r²SCAN-L run on SrCoInO6 [P-31c] (remark: doubtful: it includes the strain energy of another functional's geometry) finished: formation energy per atom = -1.34 eV atom⁻¹
LAK run on NbWS₃Se [P3m1, No. 156] (remark: doubtful: it includes the strain energy of another functional's geometry) finished: formation energy per atom = -0.92 eV atom⁻¹
r²SCAN+D3(BJ)-ATM run on HfVPt2Se8 [P2/m], spins ferromagnetic finished: formation energy per atom = -0.74 eV atom⁻¹
LDA run on Li2SrGeS3Se [Cm] (remark: doubtful: it includes the strain energy of another functional's geometry) finished: formation energy per atom = -1.30 eV atom⁻¹
MACE-MPA-0+D3(BJ) (machine-learned potential) run on MgZnHfO4 [Cm] finished: formation energy per atom = -2.83 eV atom⁻¹
HSE06 run on PdAg₂Cu₃Sn₆ [P3m1, No. 156] (remark: doubtful: it includes the strain energy of another functional's geometry) finished: formation energy per atom = -0.09 eV atom⁻¹
PET-OMat-S (machine-learned potential) run on MgLaCu2Sb2 [P-3m1] finished: formation energy per atom = -0.49 eV atom⁻¹
PBEsol run on TaVO4 [Pmc21] finished: formation energy per atom = -2.55 eV atom⁻¹
PBEsol run on ordered BeS₀.₅Te₀.₅ [I4̄2d, No. 122] finished: formation energy per atom = -0.67 eV atom⁻¹
HSE06 run on CoCu2Al3 [P-3m1] (remark: doubtful: it includes the strain energy of another functional's geometry) finished: formation energy per atom = -0.26 eV atom⁻¹
SevenNet-0 (machine-learned potential) run on NiCu₁₅ [P6̄m2, No. 187] finished: formation energy per atom = 0.01 eV atom⁻¹
PBEsol run on Mg₃RuPd₂Sn₃ [P6̄2m, No. 189] finished: formation energy per atom = -0.46 eV atom⁻¹